Simulation summary

HSE06+rVV10 on r2SCAN+rVV10 geometries run on single Li atom on free-standing ML 1H-MoTe2 with one empty Te column (remark: the same calculation in r2SCAN+rVV10 missed its lab check) finished: depth of the deepest binding site below the free-atom energy (positive if bound) = 2.54 eV, energy of the transition state for crossing the sheet, with the free atom as zero = -1.16 eV, energy of the most strongly bound site measured from the adatom state on the pristine sheet = -0.94 eV, energy at the top of the pass-through path measured from the adatom state on the pristine monolayer = 0.44 eV